HSE06 (as a correction to r2SCAN forces) predicts that ZnSe has an a of 5.701 Å. Measurements on it find a = 5.667 Å (zinc blende, 300 K). B2GP-PLYP-D3(BJ)//ωB97X-D3(BJ) predicts that gaseous CH2NMe2 (name: dimethylaminomethyl radical) (remark: not checked against measurements; the ion is at best metastable) has a vertical detachment energy of the anion of 0.16 eV. r2SCAN with half a core hole gives an O atom (of a hydroxyl; neighbours Ga at 1.89 Å (which has 4 O), Zn at 2.02 Å (4 O); H at 0.973 Å; 0.97 Å from the defect) at interstitial H (charge +1; as a hydroxyl; nearest metals Ga at 2.4 Å, Zn at 2.5 Å, Ga at 2.7 Å, Ga at 3.4 Å and Zn at 3.5 Å) in low-density amorphous structure of InGaZnO$_{4}$ at 5.24 grams per cubic centimetre (remark: such values missed their lab check; a learned potential made the glass) an O K-edge absorption onset shift relative to the same atom without the defect of 1.72 eV and an O K-edge XAS centroid shift vs. the same atom in the defect-free structure of 0.87 eV. DFT-r2SCAN predicts that CoSi2 [Fm-3m] (fluorite-type structure, in compression along [111], other stresses relaxed) (remark: past the first instability in r2SCAN) has a lateral strain ε$_{lat}$ parallel to [1$\bar{1}$0] at 19.3% axial shortening of 6.2 %, a lateral strain ε$_{lat}$ parallel to [1$\bar{1}$0] at 19.7% axial shortening of 6.5 %, a lateral strain ε$_{lat}$ parallel to [1$\bar{1}$0] at 20% axial shortening of 6.8 %, a lateral strain ε$_{lat}$ parallel to [1$\bar{1}$0] at 20.5% axial shortening of 7.1 %, a lateral strain ε$_{lat}$ parallel to [1$\bar{1}$0] at 21% axial shortening of 7.5 % and a lateral strain ε$_{lat}$ parallel to [1$\bar{1}$0] at 22% axial shortening of 9.3 %. PBEsol on r2SCAN+rVV10 geometries predicts that perovskite-type SrTiO$_{3}$ in which lanthanum replaces 1 of the strontium atoms and aluminum replaces 1 of the titanium atoms in 4 formula units (lowest arrangement found, (001) film clamped to the lattice of SrMoO3, space group P1, pseudocubic axes a ≤ b) (remark: this method missed its lab check; for one orientation of the dopants) has an a-axis high-frequency permittivity ε$_{∞}$ of 5.58, an ε$_{∞}$ along b of 5.56 and an ε$_{∞}$ along c of 5.70. RPBE//rev-vdW-DF2 predicts that adsorbed CH$_{3}$CH$_{2}$CH$_{2}$ on Al-terminated RuAl(100) (remark: the same calculation in rev-vdW-DF2 missed its lab check) has a ΔE$_{form}$ (ref. CH$_{4}$(g) and H$_{2}$(g)) of 2.04 eV. r2SCAN+rVV10 predicts that monoclinic (P21/c) ZrO2 (clamped to the polar phase's (111) plane at -1% biaxial strain, in its own lowest orientation) (remark: the monoclinic phase is strongly distorted) has a volume/cation of 35.21 Å^3 and a mean in-plane stress (tensile positive) of 0.2 GPa. r2SCAN + T-matrix and Boltzmann transport gives Al-site Na in cubic AlP (q = -2, without phonon-carrier scattering) (remark: this method missed its lab check on dopants that give free carriers; the defect's scattering is probably a little low) a 300 K lattice thermal conductivity at a defect density of 1E17 cm-3 of 105 W/m·K, a κ$_{L}$ at room temperature with 1 × 10¹⁸ defects/cm³ of 103 W/m·K, a lattice thermal conductivity κ$_{l}$ (300 K, 1e19 defects/cm³) of 86.5 W/m·K, a phonon thermal conductivity at room temperature and a defect density of 1 × 10²⁰ cm⁻³ of 46.3 W/m·K and a phononic thermal conductivity at room temperature with 1 × 10²¹ defects per cubic centimetre of 16.6 W/m·K. r2SCAN+rVV10 predicts that In(acac)3 adsorbed on bare β-Ga2O3(010) (molecular adsorption, coverage 0.49 nm⁻²) (remark: partly dissociated, with a bond stretched by over 18%; the surface is metastable, as it has a lower form) has a largest C-C bond length change, adsorbed minus free molecule of 0.129 Å. PBEsol on r2SCAN+rVV10 geometries gives rutile TiO2 with 1 Ba for Ti and 2 interstitial H in 16 formula units (lowest arrangement found, stress-free, space group P1, the ideal rutile cell's axes a ≤ b) (remark: not checked against measurements; the rutile cell is partly reconstructed; the rutile cell can't hold a distortion that may lower it) an average BEC of Ti along a of 5.63 e, a mean Ti BEC along b of 5.78 e, a site-averaged BEC of Ti along c of 6.90 e, an average BEC of Ba along a of 2.90 e, a mean Ba BEC along b of 2.98 e and a site-averaged BEC of Ba along c of 3.30 e. DFT-r2SCAN gives diffusion of the Si vacancy along the (011) twin boundary in MnP-type NiSi (remark: not checked against measurements) a [100] migration barrier of 0.94 eV, a [01$\bar{1}$] migration barrier of 1.15 eV, a lowest-direction migration energy relative to bulk of -0.03 eV and a migration barrier in the easiest direction minus the bulk's, plus the segregation energy of -0.29 eV. optB88-vdW on rev-vdW-DF2 geometries gives an ordered monolayer of the thiol C7H8S (R-SH → RS* + ½ H2, R = benzyl) on unmodified ruthenium (0001) (remark: not checked against measurements; a small difference, which magnifies errors) an incremental reaction energy per added molecule (3.17 → 3.97 nm⁻², negative if exothermic) of -2.4 eV and an incremental reaction energy per added molecule (3.97 → 4.54 nm⁻², negative if exothermic) of -1.9 eV. binary-encounter-Bethe (BEB) theory on Hartree-Fock orbitals with an ωB97M-V threshold predicts that gaseous ScH(vinyl)2 (name: hydridodivinylscandium) (remark: not checked against measurements; Hartree-Fock's electronic state may differ from DFT's) has a Maxwellian electron-impact ionization rate coefficient at T$_{e}$ = 2 eV of 5.4e-16 m³/s, a Maxwellian electron-impact ionization rate coefficient at T$_{e}$ = 3 eV of 4e-15 m³/s, a Maxwellian electron-impact ionization rate coefficient at T$_{e}$ = 5 eV of 2.3e-14 m³/s and a Maxwellian electron-impact ionization rate coefficient at T$_{e}$ = 10 eV of 1.1e-13 m³/s. B3LYP-D4/C-PCM predicts that the transition state in the aqueous cleavage of the B-F bond of [BF3-F]⁻ by acid hydrolysis with H3O⁺ (3 further explicit waters, etchant at 1 mol/L, direct path with no adduct; at this point: B-O forms, B-F breaks and 2 H transfers) has a B–F(leaving group) distance of 2.304 Å, an imaginary frequency magnitude of 135 cm^-1, a r(B–O, forming) of 2.532 Å and an angle of the bond being formed to the leaving-group bond of 174 °. rev-vdW-DF2 predicts that TiHNCl adsorbed on N/Ti-terminated TiN(100) has a r(Ti–H) within the adsorbate of 1.87 Å and a r(Ti–N) within the adsorbate of 1.72 Å. PBE0-D3(BJ)/SMD//B3LYP-D4 gives the cleavage of the Ge–Sn bond by aqueous F⁻ in the GeF$_{3}$-SnH$_{3}$ cluster model of GeSn (3 extra explicit H2O, [etchant] = 1 M, associative pathway) (remark: this method missed its lab check; the change with temperature is unreliable) a log10(k$_{Eyring}$/s⁻¹) per bond at 80 °C with 1 mol/L etchant of -5.9. DFT-r2SCAN gives wz-GaN:Mg,Nb with 16.7% Mg and 8.33% Nb as percentages of all cation sites (unstressed, one Ga$_{36}$Mg$_{8}$Nb$_{4}$N$_{48}$ SQS, uniform polarity inversion across the flat-layer hexagonal state) (remark: not checked against measurements) a ΔE$_{sw}$ (switching barrier) of 326.2 meV per formula unit, a ΔE between final and initial polarization states, E$_{final}$ − E$_{initial}$, with dopants kept on their original sites of 4.8 meV per formula unit and a P$_{sp}$ (half the switching charge along c) of 128.5 μC/cm2. RPBE ΔSCF on r2SCAN+rVV10 geometries gives a Cl atom (bonded to Mo, and to 2 Co of the surface; one of 2 alike) of intact adsorbed MoCl5 on Co(0001) (clean surface) (adsorbed at a surface density of 1.19 × 10¹⁴ per cm²) (remark: its lab check passed, but had no case like this; at best metastable, as a reacted form is lower) a Cl 2p3/2 core-level binding energy relative to E$_{F}$ (calibrated against one experimental peak) of 198.85 eV. HSE06 on r2SCAN geometries (VASP) predicts that substitutional C on the Sb site at the (111) intrinsic stacking fault in InSb [F$\bar{4}$3m] (q = -1, with respect to the same defect in the bulk on the polar fault's low-energy side) (remark: not checked against measurements; the reference site may not be converged; uncertain by about 0.005 eV from the potential step across the fault) has a site energy at 0.5 Å from the fault center toward the anion face (hexagonal stacking) of 0.047 eV, a site energy at 3.3 Å from the fault center toward the cation face (hexagonal stacking) of 0.041 eV and an E$_{site}$ (cubic stacking, 4.3 Å from the fault midplane toward the anion face) of 0.021 eV. CCSD(T)//ωB97X-D3(BJ) gives gaseous GeF2(NH2) (name: amidodifluorogermanium) (remark: not checked against measurements) a vertical ionisation energy (VIE) of 9.50 eV, an adiabatic ionization energy of 8.41 eV, an EA (vertical) of 2.06 eV, an EA_ad of 2.83 eV and a vertical detachment energy of the anion of 3.66 eV. DFT-r2SCAN gives an O atom (bonded to 2 In and 1 Ga; 3.33 Å from the defect) at interstitial H (charge -1; as a hydroxyl; nearest metals Zn at 2.3 Å, In at 2.6 Å, Ga at 2.7 Å, In at 2.8 Å and Ga at 2.8 Å) in amorphous mixed oxide of indium, gallium and zinc in the atomic proportions 1:1:4 (remark: not checked against measurements; a learned potential made the glass; it may ionize in a larger cell; metals trap two of the electrons, and in HSE06 such forms are almost never as stable as charge +1; without the cell's charged background, about 0.2 eV higher per unit of positive charge; with the core hole its sign may differ) an O 1s binding energy shift without final-state effects, relative to the O average in the defect-free film of 0.09 eV and an O 1s binding energy shift in the initial-state approximation, relative to the same atom without the defect of 0.09 eV. HSE06 on r2SCAN geometries predicts that an In atom (neighbours O at 2.13, 2.19, 2.20, 2.23 and 2.26 Å; H at 1.92 Å; nearest metal In at 3.22 Å; 1.92 Å from the defect) at an O vacancy holding one H (charge +1; as H on metal; the missing O was bonded to 2 In, 1 Ga and 1 Zn; nearest metals In at 2.1 Å, Zn at 2.2 Å, In at 2.2 Å, Ga at 2.4 Å and In at 3.6 Å) in amorphous mixed oxide of indium, gallium and zinc in the atomic proportions 10:1:1 (remark: such values missed their lab check, which had only other elements; a learned potential made the glass) has a quadrupole coupling constant C_Q of ¹¹⁵In of 134 MHz and a quadrupolar asymmetry parameter η$_{Q}$ of 0.67. r2SCAN+rVV10 gives anatase TiO$_{2}$ with 3 Ti replaced by Hf in a supercell of 8 formula units (one SQS supercell relaxed to zero stress, P2 symmetry) (remark: not checked against measurements) an average distance from Hf to its bonded neighbors of 2.057 Å, a shortest Hf–X bond (X = any bonded atom) of 2.032 Å, an effective coordination number of Hf of 6, a maximum deviation of hafnium from its ideal crystallographic position of 0.07 Å, an average distance from Ti to its bonded neighbors of 1.955 Å and a shortest Ti–X bond (X = any bonded atom) of 1.904 Å. DD-PBE0 on HSE06 geometries predicts that a pair made of an interstitial H atom and O-site N in bixbyite In$_{2}$O$_{3}$ [Ia$\bar{3}$] (charge +1, spin 1/2, about C1 symmetry, nucleus: N with 4 In at 2.15 to 2.55 Å, part of the defect and with the most spin) (remark: this charge is never the stable one) has an a$_{iso}$(¹⁴N) of 25.0 MHz, a nitrogen-14 anisotropic hyperfine parameter (A∥ − a)/2 of 37.2 MHz, a ¹⁴N quadrupole coupling constant e²qQ/h of 4.94 MHz and a N↑ − N↓ in the atom's Voronoi cell of 0.844 electrons. DFT-r2SCAN predicts that an Y substitutional in Si (net charge +1, off-centre Y in the optimised geometry) (remark: rough, as its electronic state depends on the k-points) has an off-centre shift of yttrium relative to the lattice site of 0.88 Å. B2GP-PLYP-D3(BJ)//ωB97X-D3(BJ) predicts that cleavage of the InH(NiPr$_{2}$)–H bond in gas-phase InH$_{2}$(NiPr$_{2}$) (remark: not checked against measurements) has a dissociation energy at 0 K of 2.93 eV. ωB97M-V//r2SCAN+rVV10 gives the reaction HexSH → C6H13S* + H* (by S-H scission; HexSH = hexanethiol) on OH-terminated amorphous HfO$_{2}$ (6.7 OH nm⁻²) (1.19 nm² surface unit cell) (remark: not checked against measurements; one patch of a glass that a learned potential made; other bonds change too) an E(adsorbed products) − E(separated reactants) of -0.90 eV. DFT-PBEsol gives polar orthorhombic ZrO$_{2}$ (space group 29) with a cation-site Ge fraction of 6.25% ((111)-oriented film, ε = -2% (biaxial), one Zr$_{30}$Ge$_{2}$O$_{64}$ special quasirandom structure, monodomain, x1 along the long cell axis, x3 along P referenced to fluorite) (remark: not checked against measurements) an e33 of -2.85 C m⁻², an e31 of -2.22 C m⁻², an e32 of -3.00 C m⁻², an e15 of -0.32 C m⁻² and an e24 of 1.10 C m⁻². PBE0-D3(BJ) gives the gas-phase reaction [ZnH(OH)]2 → 2 ZnH(OH) (remark: not checked against measurements) a dissociation enthalpy ΔH at 298 K of 147.5 kJ/mol and a molar reaction entropy Δ_rS_m at 298 K and 1 bar of 157 J/(mol K). DFT-HSE06 predicts that Be$_{4}$B [P4/nmm] (cell and coordinates from the r²SCAN meta-GGA) has a specific Sharvin conductance, (001) plane of 0.289 ×10¹⁵ S/m², a specific Sharvin conductance, (100) plane of 0.594 ×10¹⁵ S/m², a specific Sharvin conductance, (110) plane of 0.596 ×10¹⁵ S/m², a specific Sharvin conductance, (101) plane of 0.569 ×10¹⁵ S/m² and a specific Sharvin conductance, (111) plane of 0.575 ×10¹⁵ S/m². DFT-r2SCAN gives interstitial H at the (211) twin boundary in θ-CuAl2 (most stable site, solute coverage of 1 atom per 0.74 nm²) a minimum H-Al distance from the solute of 1.78 Å, a net Bader charge of the H solute of -1.01 e and a V$_{Voronoi}$ of the H solute of 12.0 Å^3. r2SCAN+rVV10 gives Al-doped polar orthorhombic Hf$_{0.5}$Zr$_{0.5}$O$_{2}$ (Pca2₁) with Al on 6.25% of cation sites and charge-compensating vacancies on 1.56% of O sites (Hf$_{15}$Zr$_{15}$Al$_{2}$O$_{63}$ SQS (one configuration), (111) film strained biaxially by +1%, collective polarization reversal, o-t-o path) (remark: this method missed its lab check; the tetragonal structure is distorted; real films switch at far lower fields) an intrinsic coercive field from the maximum slope of the switching path, forward of 9.1 MV/cm and a theoretical intrinsic coercivity from the steepest slope of the polarization-reversal path, backward of 4.5 MV/cm.